Calculated properties

1. trigonal Ag$_2$F$_4$Li$_3$ in P3m1: DFT-r2SCAN ρ$_{calc}$ 4.94 g/cm³, E$_{compound}$ − E$_{competing}$ phases 61 meV atom⁻¹, cohesive energy (E$_{coh}$) 3.89 eV per atom, electronic DOS g(E$_F$) 0.04 per eV per atom
2. tetragonal As$_2$FeHf$_2$Ni in I$\bar{4}$2d: DFT-r2SCAN ρ$_{calc}$ 10.67 g/cm³, E$_{compound}$ − E$_{competing}$ phases 102 meV atom⁻¹, cohesive energy (E$_{coh}$) 5.37 eV per atom